Simulation summary

Al$_{5}$Sb$_{3}$Te$_{3}$ in Pmm2, under biaxial strain of +1% in the (001) plane | PET-OMat-S+D3(BJ) (machine-learned potential) | mean atomic volume: 31 Å³/atom